{"formula": "CaTeF6", "sg": "C2/m", "xc": "DFT-PBEsol", "median photon energy of the optical transitions [eV]": 8.549}
{"formula": "zircon-type LuCrO4", "case": "collinear AFM, moments changing sign from one (001) plane to the next", "xc": "optPBE-vdW", "net magnetization [Bohr magnetons per atom]": 0.00}
{"formula": "ZnGa2SiO6", "sg": "P-6m2", "case": "at 4 GPa", "xc": "r2SCAN+D3(BJ)", "ΔV/V0 [%]": -3.177}
{"formula": "gadolinium orthoarsenate (GdAsO4)", "sg": "I4_1/a", "xc": "r2SCANh", "volume per atom [Å³ per atom]": 12.0}